Calculated properties

According to PBEsol, orthorhombic TaNb3Mo4 in Pmm2 (remark: without LO-TO splitting) has a highest zone-center phonon of 274 cm⁻¹.
According to PBEsol, monoclinic AlGaPSb in Cc has a formation energy of -0.28 eV per atom.
According to HSE06, In4AsP3 in Pm-3m has a volume of 21.2 Å³ per atom.
According to PBEsol, A15 V3Au has a bulk modulus of 212 GPa.